Formula; Case; Functional; Remark; Result
As-substituted 2H-WS₂ (P63/mmc, 2.08% of S replaced, N_As = 7.7×10²⁰ cm⁻³); bulk layered compound, periodic impurities in the neutral charge state, lattice vectors from r2SCAN+rVV10 before doping, SOC off; LAK on r²SCAN+rVV10 geometries; the same calculation in HSE06 missed its lab check; "optical effective mass of the undoped host at the same hole concentration in the rigid-band approximation 0.776 m_0; bare plasma energy for the same number of holes in the rigid bands of the undoped host 1.17 eV"
Zr(NEtMe)4 adsorbed on Ru(0001), with a full layer of H in fcc hollows; molecular adsorbate, areal density 0.63 nm⁻²; r²SCAN+rVV10; -; "deformation energy of the surface 0.01 eV; adsorbate contribution to the deformation energy 0.30 eV; interaction energy (E_int) of the distorted fragments, adsorbate and surface -1.50 eV; nonlocal dispersion contribution to the adsorption energy -1.08 eV"
gas-phase dissociative electron attachment e⁻ + Si(NMe2)3(OiPr) → Si(NMe2)3⁻ + OiPr; -; r²SCAN-D4//ωB97X-D3(BJ); not checked against measurements; thermodynamic threshold energy at 0 K 4.03 eV
bcc cesium; geometry optimized at the r²SCAN level; r²SCAN + Boltzmann transport with a constant mean free path; not checked against measurements; "orbital magnetoresistance with the field perpendicular to the current (three-axis average, field × mean free path = 100 T nm) 0.010 %; orbital magnetoresistance with the field perpendicular to the current (three-axis average, field × mean free path = 1000 T nm) 0.35 %; longitudinal Lorentz-force magnetoresistance Δρ/ρ_0 (three-axis mean, B × mean free path = 100 T nm) 0.007 %; longitudinal Lorentz-force magnetoresistance Δρ/ρ_0 (three-axis mean, B × mean free path = 1000 T nm) 0.23 %"
interstitial O atom beneath the Al₃Ta(110) surface with Al termination; 10.0 O/nm² adlayer (7 per cell), weakest-bound atom placed in its most stable position 2.15 to 5 Å beneath the surface, all others adsorbed; RPBE on rescaled rev-vdW-DF2 geometries; "the same calculation in rev-vdW-DF2 missed its lab check on pure metals; reference state: metastable, as a structure with one of the layer's atoms under the surface lies lower"; relative energy vs. surface O 1.96 eV
gas-phase reaction TaF2Cl3 → TaF2Cl2 + Cl; -; PBE0-D3(BJ); -; "Ta-L bond length in the reactant (L = leaving ligand, bound through Cl) 2.264 Å; total Wiberg-Mayer bond order to the leaving ligand 1.05; reciprocal of the compliance constant of the bond that breaks 262 N/m; QTAIM charge of the leaving ligand in the reactant -0.51 e; electronic dissociation energy to unrelaxed fragments 458 kJ mol⁻¹"
wurtzite-type GaN with lithium substituted on 12.5% and zirconium on 25% of the cation sites; fully relaxed, single Ga₃₀Zr₁₂Li₆N₄₈ SQS; HSE06; not checked against measurements; thickness-extensional coupling factor squared, k_t² 22.8 %
*CH₂CHN(CH₂)CH₂ → *CH₂CHNCH₂ + *CH₂ on the Si-terminated (111) facet of NiSi₂; -; harmonic transition-state theory on optB88-vdW//rev-vdW-DF2; the same calculation in rev-vdW-DF2 missed its lab check on barriers; "log10 of the forward rate constant in s⁻¹ at 200 °C 0.2; log10 of the forward rate constant in s⁻¹ at 300 °C 2.6; log10 of the forward rate constant in s⁻¹ at 400 °C 4.3; log10 of the reverse rate coefficient in s⁻¹ per surface site at 300 °C, for unit coverages of the reacting species 5.5"